DFT results

## CaLa₂Ir, (11-20) film, about 8 Å thick (on the ordered crystal's own axes), with Y for the outermost Ca
DFT (PBEsol) results
workfunction: 2.97 eV

## Co₃Ge₂ (R3̄m), (101̄1) face, 16.6 Å film
DFT (r2SCAN) results
remark: doubtful
workfunction: 4.66 eV

## Au₂ZnAl₂ (Pmmn), (100) face, 10.7 Å film
DFT (r2SCAN) results
workfunction: 4.65 eV

## Mg₃Zr₄ (P6₃/m), (0001) face, 5.0 Å film
DFT (PBEsol) results
workfunction: 3.85 eV

## V₄Au₂CN (P3̄m1), (101̄0) face, 5.0 Å film
DFT (r2SCAN) results
remark: doubtful
workfunction: 3.73 eV

## ScHfRhCo (F4̄3m), (110) face, 11.2 Å film
DFT (PBEsol) results
workfunction: 4.11 eV

## YbIr, (110) film, about 12 Å thick
r2SCAN+SOC results
workfunction: 3.53 eV

## La6SbTe3S2 (C2/m), (010) surface, 6.5 Å film
BEEF-vdW results
workfunction: 2.86 eV

## InSb₂Se (R3m), sheet, 1 layer
HSE06+D3(BJ) results
remark: doubtful
workfunction: 5.50 eV

## LaYAu₄, (101) film, about 10 Å thick, with Cu for the outermost Au
HSEsol+SOC results
workfunction: 3.62 eV

## MoRu₂Co (P6̄m2), (112̄0) face, 6.7 Å film
DFT (r2SCAN) results
workfunction: 4.18 eV

## PtTa₂Se₆, sheet
BEEF-vdW results
workfunction: 5.24 eV

## EuAgSeF, (101) film, about 11 Å thick, with Te for the outermost Se
DFT (r2SCAN) results
workfunction: 3.82 eV

## CaMg2Cu2 (I4/mmm), (100) surface, 8.3 Å film
OFR2 results
workfunction: 3.56 eV

## Ti₂Ta₂Zn (Fmmm), (010) face, 8.7 Å film
r2SCAN+SOC results
workfunction: 4.42 eV

## IrGaGe2 (Cmcm), (010) surface, 12.8 Å film
DFT (r2SCAN) results
workfunction: 4.69 eV